crystal  space group  functional  result
zincblende BeS  -  r2SCAN shifted to the HSE06 gap  E_onset (direct absorption, α = 10/μm) 6.81 eV; optical absorption coefficient for vertical transitions at a wavelength of 589 nm 0.00 per μm; ideal solar conversion efficiency of a 0.5 micron thick PV cell without phonon-assisted absorption 0.0 %
F8In2TlW  C2/m, monoclinic  r2SCAN+U shifted to the HSE06 gap  E_onset (direct absorption, α = 10/μm) 1.01 eV; ideal solar conversion efficiency of a 0.5 micron thick PV cell without phonon-assisted absorption 19.2 %
Cs2F6TlV  R-3m, rhombohedral  r2SCAN+U shifted to the HSE06 gap  E_onset (direct absorption, α = 10/μm) 7.36 eV; optical absorption coefficient for vertical transitions at a wavelength of 589 nm 0.00 per μm; ideal solar conversion efficiency of a 0.5 micron thick PV cell without phonon-assisted absorption 0.1 %
Na6PdF8  Fm-3m  r2SCAN shifted to the HSE06 gap  E_onset (direct absorption, α = 10/μm) 6.79 eV; optical absorption coefficient for vertical transitions at a wavelength of 589 nm 0.00 per μm; ideal solar conversion efficiency of a 0.5 micron thick PV cell without phonon-assisted absorption 0.0 %
RbIrF6  P-1  r2SCAN shifted to the HSE06 gap  E_onset (direct absorption, α = 10/μm) 2.03 eV; ideal solar conversion efficiency of a 0.5 micron thick PV cell without phonon-assisted absorption 6.0 %
Cs2NdNpO6  Fm-3m, cubic  r2SCAN shifted to the HSE06 gap  E_onset (direct absorption, α = 10/μm) 3.95 eV; optical absorption coefficient for vertical transitions at a wavelength of 589 nm 0.00 per μm; ideal solar conversion efficiency of a 0.5 micron thick PV cell without phonon-assisted absorption 1.5 %
AgBr6CeFr2  Fm-3m, cubic  r2SCAN+U shifted to the HSE06 gap  E_onset (direct absorption, α = 10/μm) 6.90 eV; optical absorption coefficient for vertical transitions at a wavelength of 589 nm 0.00 per μm; ideal solar conversion efficiency of a 0.5 micron thick PV cell without phonon-assisted absorption 0.0 %
sodalite-type ClGa3Ge3Na4O12  -  r2SCAN shifted to the HSE06 gap  E_onset (direct absorption, α = 10/μm) 6.04 eV; optical absorption coefficient for vertical transitions at a wavelength of 589 nm 0.00 per μm; ideal solar conversion efficiency of a 0.5 micron thick PV cell without phonon-assisted absorption 0.0 %
BaHfO6SnSr  F-43m, cubic  r2SCAN shifted to the HSE06 gap  E_onset (direct absorption, α = 10/μm) 6.82 eV; optical absorption coefficient for vertical transitions at a wavelength of 589 nm 0.00 per μm; ideal solar conversion efficiency of a 0.5 micron thick PV cell without phonon-assisted absorption 0.0 %
F6PdRb2Zn  Fm-3m, cubic  r2SCAN shifted to the HSE06 gap  E_onset (direct absorption, α = 10/μm) 4.05 eV; optical absorption coefficient for vertical transitions at a wavelength of 589 nm 0.00 per μm; ideal solar conversion efficiency of a 0.5 micron thick PV cell without phonon-assisted absorption 0.5 %
pyrochlore Hf2O7Pm2  -  r2SCAN shifted to the HSE06 gap  E_onset (direct absorption, α = 10/μm) 6.70 eV; optical absorption coefficient for vertical transitions at a wavelength of 589 nm 0.00 per μm; ideal solar conversion efficiency of a 0.5 micron thick PV cell without phonon-assisted absorption 0.0 %
Na2WO4  Fd-3m  r2SCAN shifted to the HSE06 gap  E_onset (direct absorption, α = 10/μm) 6.76 eV; optical absorption coefficient for vertical transitions at a wavelength of 589 nm 0.00 per μm; ideal solar conversion efficiency of a 0.5 micron thick PV cell without phonon-assisted absorption 0.0 %
F6ReSn  Fm-3m, cubic  r2SCAN shifted to the HSE06 gap  E_onset (direct absorption, α = 10/μm) 6.36 eV; optical absorption coefficient for vertical transitions at a wavelength of 589 nm 0.00 per μm; ideal solar conversion efficiency of a 0.5 micron thick PV cell without phonon-assisted absorption 0.0 %
C3ClO3Tc  I-43m, cubic  r2SCAN+rVV10 shifted to the HSE06 gap  E_onset (direct absorption, α = 10/μm) 4.36 eV; optical absorption coefficient for vertical transitions at a wavelength of 589 nm 0.00 per μm; ideal solar conversion efficiency of a 0.5 micron thick PV cell without phonon-assisted absorption 0.0 %
FK3O4Te  P-43m, cubic  r2SCAN shifted to the HSE06 gap  E_onset (direct absorption, α = 10/μm) 5.76 eV; optical absorption coefficient for vertical transitions at a wavelength of 589 nm 0.00 per μm; ideal solar conversion efficiency of a 0.5 micron thick PV cell without phonon-assisted absorption 0.0 %
Ba2GaO6Ta  Fm-3m, cubic  r2SCAN shifted to the HSE06 gap  E_onset (direct absorption, α = 10/μm) 5.95 eV; optical absorption coefficient for vertical transitions at a wavelength of 589 nm 0.00 per μm; ideal solar conversion efficiency of a 0.5 micron thick PV cell without phonon-assisted absorption 0.0 %